Relaxed structures from a DFT study of the aqueous cleavage of the Ge-O bond of GeH(SiH3)2-OH (a cluster model of SiGe) by acid hydrolysis with H3O⁺; 3 further explicit waters

They can include metastable forms and fragments. Learned potentials proposed many of the starting structures.

The reactants' complex (1 Ge, 17 H, 5 O and 2 Si atoms, charge +1, singlet), relaxed in B3LYP-D4 in a continuum of water:
25
pbc="F F F"
Si -3.541 0.564 1.006
Ge -1.953 -0.776 -0.191
Si -0.329 -2.029 1.056
O -0.951 0.529 -1.175
O 0.823 -0.503 -2.658
O 2.929 -0.74 -1.009
O 2.413 0.905 1.178
O 0.184 2.25 0.323
H -2.827 1.385 2.013
H -4.491 -0.355 1.68
H -4.263 1.44 0.051
H -2.567 -1.56 -1.363
H 0.38 -1.113 1.981
H 0.636 -2.663 0.126
H -1.047 -3.071 1.832
H -0.487 1.243 -0.592
H 1.63 -0.596 -2.079
H 1.088 0.074 -3.391
H 1.022 1.838 0.65
H 2.77 -0.191 -0.205
H 3.001 -1.649 -0.681
H 2.184 0.391 1.97
H 3.177 1.445 1.44
H -0.233 0.129 -1.809
H 0.453 3.051 -0.154

The products' complex (1 Ge, 17 H, 5 O and 2 Si atoms, charge +1, singlet), relaxed in B3LYP-D4 in a continuum of water:
25
pbc="F F F"
Si -3.534 0.697 -0.572
Ge -1.261 1.226 -1.127
Si 0.073 -0.436 -2.235
O 3.157 -0.418 0.409
O -0.696 -0.583 2.11
O 2.008 2.01 0.506
O 1.218 -2.283 1.14
O -0.462 1.465 0.6
H -3.555 -0.562 0.212
H -4.119 1.803 0.223
H -4.285 0.52 -1.839
H -1.071 2.642 -1.696
H -0.046 -1.721 -1.506
H 1.488 0.003 -2.267
H -0.445 -0.591 -3.617
H 3.432 -0.627 -0.497
H -1.571 -0.985 1.996
H -0.049 -1.256 1.782
H -0.56 0.646 1.219
H 2.328 2.452 1.308
H 2.469 1.125 0.481
H 1.544 -2.945 1.771
H 0.901 -2.795 0.378
H 0.546 1.72 0.581
H 2.489 -1.106 0.637

An intermediate (1 Ge, 17 H, 5 O and 2 Si atoms, charge +1, singlet), relaxed in B3LYP-D4 in a continuum of water:
25
pbc="F F F"
Si 0.55 1.95 -0.724
Ge 1.012 -0.394 -0.904
Si 2.637 -1.448 0.501
O 3.026 0.486 -2.145
O -1.133 -0.205 2.343
O -3.395 0.955 1.109
O -2.822 -0.354 -1.204
O -0.641 -1.176 -0.083
H 1.765 2.64 -0.225
H -0.568 2.159 0.229
H 0.18 2.49 -2.055
H 0.766 -1.036 -2.274
H 3.413 -2.429 -0.298
H 1.954 -2.14 1.622
H 3.549 -0.408 1.036
H 3.458 -0.189 -2.693
H 3.748 0.911 -1.654
H -0.463 0.436 2.63
H -1.225 -0.829 3.082
H -4.212 0.727 1.579
H -2.67 0.576 1.653
H -3.472 -1.048 -1.396
H -3.171 0.127 -0.409
H -1.494 -0.924 -0.581
H -0.792 -0.876 0.862
